Calculated properties

When ScMgZrPd (P4mm, no. 99) is calculated with DFT (r2SCAN), the interband ε2 (3 eV) is 11 and the interband ε2 (5 eV) is 6.2. We ran DFT (r2SCAN) on MgIr3Al2 (P4/mmm, no. 123) and found that its interband ε2 (3 eV) is 11 and its interband ε2 (5 eV) is 6.9. When La2MgPd2 (P4/mbm, no. 127) is calculated with DFT (r2SCAN), the interband ε2 (3 eV) is 10 and the interband ε2 (5 eV) is 6.3. We ran DFT (r2SCAN) on Mg4Rh2In3 (C2/m, no. 12) and found that its interband ε2 (3 eV) is 15 and its interband ε2 (5 eV) is 5.7. When Nb2Ga3 (P4/m, no. 83) is calculated with DFT (r2SCAN), the interband ε2 (3 eV) is 16 and the interband ε2 (5 eV) is 13. We ran DFT (r2SCAN) on DyMgIn (P-62m, no. 189) and found that its interband ε2 (0.5 eV) is 22, its interband ε2 (0.75 eV) is 32, its interband ε2 (1 eV) is 42, its interband ε2 (1.25 eV) is 38, its interband ε2 (1.5 eV) is 40 and its interband ε2 (2 eV) is 24. We ran DFT (r2SCAN) on ScRh2Sn (I4/mmm, no. 139) and found that its interband ε2 (0.5 eV) is 13, its interband ε2 (0.75 eV) is 12, its interband ε2 (1 eV) is 14, its interband ε2 (1.25 eV) is 16, its interband ε2 (1.5 eV) is 17 and its interband ε2 (2 eV) is 16. We ran DFT (r2SCAN) on NiRuZnGa (Pmmm) and found that its interband ε2 (3 eV) is 11 and its interband ε2 (5 eV) is 6.6. We ran DFT (r2SCAN) on Ti8C3ON3 (R-3m, no. 166) and found that its interband ε2 (3 eV) is 10 and its interband ε2 (5 eV) is 7.5. We ran DFT (r2SCAN) on SrPt5As2 (Immm, no. 71) and found that its interband ε2 (3 eV) is 10 and its interband ε2 (5 eV) is 6.8. We ran DFT (r2SCAN) on EuCu2Ge2 (I4/mmm, no. 139) and found that its interband ε2 (0.5 eV) is 95, its interband ε2 (0.75 eV) is 49, its interband ε2 (1 eV) is 20, its interband ε2 (1.25 eV) is 11, its interband ε2 (1.5 eV) is 9.0 and its interband ε2 (2 eV) is 14. When TaRh2Pt6 (P42/mnm) is calculated with DFT (r2SCAN), the interband ε2 (3 eV) is 24 and the interband ε2 (5 eV) is 6.6. When La2Ru2Sn (C2/c, no. 15) is calculated with DFT (r2SCAN), the interband ε2 (3 eV) is 17 and the interband ε2 (5 eV) is 8.2. We ran DFT (r2SCAN) on Nb3Be2 (P4/mbm, no. 127) and found that its interband ε2 (3 eV) is 17 and its interband ε2 (5 eV) is 13. When Ti6TaRh5 (Immm, no. 71) is calculated with DFT (r2SCAN), the interband ε2 (0.5 eV) is 65, the interband ε2 (0.75 eV) is 54, the interband ε2 (1 eV) is 51, the interband ε2 (1.25 eV) is 49, the interband ε2 (1.5 eV) is 46 and the interband ε2 (2 eV) is 29. We ran r²SCAN+rVV10 on AgSn2SbSe4 (P2/m, no. 10) and found that its interband ε2 (3 eV) is 17 and its interband ε2 (5 eV) is 4.9.